Simulation summary

PBEsol gives the Σ7(321)[-111] symmetric tilt GB of CsCl-type NiAl with Co replacing Al (3.26 solute atoms per nm²) a Co dopant magnetic moment of 1.19 μB.